Within rev-vdW-DF2, an ordered monolayer of the carboxylic acid C7H5F9O2 (R-COOH → RCOO* + H*, R = 1H,1H,2H,2H-perfluorohexyl, H* on a surface anion) on uncoated AlN(101̄0) substrate (2-molecule cell, 2.59 molecules/nm²) (remark: this kind of calculation missed its lab check) is found to have a SAM thickness (uncoated surface's top atom to molecules' top atom, H atoms excluded) of 7.4 Å.
CH₃OH(ads) → CH₃O(ads) + H(ads) on Ti₅Si₃(0001) with mixed Si/Ti termination was studied in RPBE//rev-vdW-DF2 (remark: not checked against measurements; the program warned about an electronic state), where its reaction energy for separately adsorbed reactants and products equals -2.48 eV.
An unsupported nanowire of diameter 0.76 nm with its axis along [100], made of TaC (tantalum carbide) (Fm3̄m) (wire stoichiometry Ta₉C₉, 18 atoms in the 1D unit cell) was studied in r²SCAN, where its average relaxation-induced bond strain with respect to the ideal as-cut geometry equals -1.3 % and its maximum internuclear distance across the wire equals 6.3 Å.
Within B3LYP-D4/C-PCM with no outer waters, the [Ge(C₂H₃NO₂)(OH)₃]⁻ anion in water (trigonal bipyramidal, singlet, ligand bound by 1 O on N and 1 carbonyl O; ligand, in any protonation state: acetohydroxamate) is found to have an oxygen–hydrogen bond length for the most positive hydrogen of 0.970 Å, a zero-point vibrational energy (ZPVE) of 254.0 kJ/mol and a Ge coordination number of 5.